First-principles data

the gas-phase reaction ZrCp2(OMe)2 → ZrCp2(OMe) + OMe; a collision-limit estimate on r²SCAN-D4//PBE0-D3(BJ) (remark: not checked against measurements); log10 of an upper bound on the high-pressure rate constant in s⁻¹ (200 °C) -22.2; log10 of an upper bound on the high-pressure rate constant in s⁻¹ (300 °C) -15.0; log10 of an upper bound on the high-pressure rate constant in s⁻¹ (400 °C) -10.0
CHCHCHCC* dissociation to CCHCHCC* + H* at the (111) surface of molybdenum; rev-vdW-DF2; C-H distance in the transition state (breaking bond) 1.63 Å; magnitude of the transition state's imaginary frequency (rigid slab) 1072 cm-1; net Bader charge on the adsorbate in the transition state -2.45 e; zero-point correction to the forward barrier -0.19 eV
H loss from H₂O* to give OH* and H* on the Si-terminated (111) facet of CoSi₂ already carrying 16.1 Si adatoms per nm², surface cell area 1.12 nm²; RPBE//rev-vdW-DF2 (remark: it binds differently on the clean surface); energy of the transition state less that on the clean surface, both relative to the gas 0.09 eV
monoclinic zirconium(IV) oxide, zirconium interstitial (Zrᵢ), charge -1, spin 1/2, about C1 symmetry, nucleus: Zr with 6 O at 2.13 to 2.48 Å and 2 Zr at 2.63 to 2.67 Å, part of the defect, 2.67 Å from the atom with the most spin; PBEsol on HSE06 geometries (remark: not checked against measurements); quadrupole coupling eQVzz/h of ⁹¹Zr -55.6 MHz
layer of surface-bound (CH₃)₃CN on a (110) slab of tetragonal MoSi₂ terminated by both Mo and Si atoms, surface cell area 1.61 nm²; RPBE//rev-vdW-DF2 (remark: not checked against measurements); mean formation energy per adsorbate (0.6 per nm², against CH4(g), NH3(g) and H2(g)) 3.13 eV; mean formation energy per adsorbate (1.2 per nm², against CH4(g), NH3(g) and H2(g)) 3.17 eV; mean formation energy per adsorbate (1.9 per nm², against CH4(g), NH3(g) and H2(g)) 3.22 eV; mean formation energy per adsorbate (2.5 per nm², against CH4(g), NH3(g) and H2(g)) 3.55 eV; mean formation energy per adsorbate (3.1 per nm², against CH4(g), NH3(g) and H2(g)) 3.88 eV
pristine W(110), reaction MoCl5 → MoCl4* + Cl* at a full inhibitor layer of benzotriazole (bound by benzotriazole → C6H5N3*; 2.0 per nm²), less one molecule per cell,, lateral cell area 1.48 nm², under 10 Pa of gas; transition-state theory on r²SCAN+rVV10 (remark: not checked against measurements; the product can fall back, so it assumes a further step that takes 1 s; with estimated vibrations); log10 of the net rate per site in s⁻¹, ignoring competing reactions (250 °C) -0.9; log10 of the net rate per site in s⁻¹, ignoring competing reactions (400 °C) -0.5; log10 of the net rate per site in s⁻¹, ignoring competing reactions (550 °C) -0.2
amorphous In-Ga-Zn oxide (In:Ga:Zn = 4:1:1), O atom (bonded to 2 In and 1 Zn; to 3 In and 1 Zn without the defect; 2.56 Å from the defect) at interstitial H (charge -1; as H on metal; nearest metals In at 1.8 Å, In at 2.5 Å, In at 2.9 Å, Zn at 3.3 Å and Zn at 3.5 Å); HSE06 on r²SCAN geometries (remark: such values missed their lab check; a learned potential made the glass; usually not the lowest form at this charge; includes a lasting rearrangement of the glass); quadrupole coupling C_Q of ¹⁷O -3.95 MHz
amorphous SiO2 with 4.1 OH per nm², reaction Mo(CO)6 → Mo(CO)5* + CO at a full inhibitor layer of bis(dimethylamino)dimethylsilane (bound by SiMe2(NMe2)2 + H* → SiC4H12N* + C2H7N; 2.1 per nm²), less one molecule per cell,, 1.45 nm² cell; rev-vdW-DF2//r²SCAN+rVV10 (remark: not checked against measurements; one patch of a glass that a learned potential made; the reference layer relaxed to a lower form; the slab has a lower form); transition-state energy (relative to the separated reactants) 1.00 eV; activation barrier (from the adsorbed state) 1.49 eV; shift of the transition-state energy by the inhibitor (inhibited less uninhibited surface, each at its best site) 0.48 eV; reaction energy (from the separated reactants to the adsorbed products) 0.85 eV; reaction energy (from the separated reactants to the separated products) 1.01 eV